Computed values

At the PBEsol + a Boltzmann-Landauer line model level, a polycrystalline L12 Al3Sc interconnect line with no liner (trench twice as deep as wide, 295 K, diffuse walls, grains as long as the conductor is wide) (remark: not checked against measurements; some of the line model's inputs missed their lab checks; the grain boundaries' resistance may depend on the cell) shows a R_line per unit length at trench CD = 8 nm of 3200 Ω/μm, a R_line per unit length at trench CD = 10 nm of 1700 Ω/μm, a R_line per unit length at trench CD = 15 nm of 548 Ω/μm, a R_line per unit length at trench CD = 20 nm of 250 Ω/μm and a R_line per unit length at trench CD = 50 nm of 23.2 Ω/μm. According to ωB97M-V//ωB97X-D3(BJ), the gas-phase dissociation InMe2(O2CH)⁻ (rearranged) → InMe(O2CH)⁻ + CH3 (remark: not checked against measurements) has a dissociation energy (T = 0 K) of 1.26 eV.